Computed values

Within DFT (PBEsol), monoclinic iron cobalt silicide FeCo₃Si₂ (space group #12) is found to have a V/N of 10.5 Å³ per atom.
Within DFT (PBEsol), rhombohedral TiSiC₂ (space group #160) is found to have a formation enthalpy of -0.13 eV atom⁻¹.
The (001) surface of orthorhombic yttrium germanide Y₂Ge₃ (space group #71) (8.3 Å thick layer) was studied in r2SCAN meta-GGA, where its theoretical band gap equals 0.00 eV.
A neutral palladium vacancy defect (next to 3 Mg, 7 Pd and 2 Sb) in monoclinic magnesium palladium antimonide MgPd₄Sb (space group #12) (36 atoms per supercell) was studied in TM, where its near-Fermi-level density of states (DOS, window half-width ≈ 0.4 eV) equals 0.389 states/eV per atom.
A neutral hafnium vacancy defect in orthorhombic hafnium iridium germanide HfIrGe (space group #62) (24-atom cell, chemical potentials of the pure elements) was studied in PET-OMAD-S (machine-learned potential), where its formation enthalpy equals 3.01 eV.
Within DFT-LDA, monoclinic LaYBiSc₃O₉ (space group #8) (remark: doubtful: it includes the strain energy of another functional's geometry) is found to have an enthalpy of mixing ΔH_mix from the Cm end members LaY₂Sc₃O₉ and LaBi₂Sc₃O₉ of -3.409 meV/atom.
As substituting for Se (4-fold site) in Sn2HgSe3 (space group C2/c) (1 in 12) was studied in DFT (PBEsol), where its cell parameter a equals 5.969 Å, its b equals 13.87 Å, its c equals 17.38 Å, its mean dopant-site bond length (CN = 4) equals 2.655 Å and its volume change per atom equals 0.058 %.
Within HISS, the (101̄0) surface of hexagonal calcium antimonide CaSb (space group #194) (16.4 Å thick layer) (remark: doubtful: the gap is so narrow that the bands may be crossed or inverted) is found to have a theoretical band gap of 0.12 eV.